Simulation summary

otherwise H-passivated Si(001)-2×1 surface with rebonded SB steps, reaction SiHCl3(g) → SiHCl2* + Cl* (dissociative adsorption) at the two atoms of the upper terrace's last dimer (bare Si and bare Si), 4.73 nm² cell | r²SCAN+rVV10 (remark: a bare dimer is flat rather than buckled in some state) | length of the newly formed Si-Si bond in the product: 2.33 Å | interatomic distance of the newly created Cl-Si bond in the reaction product: 2.08 Å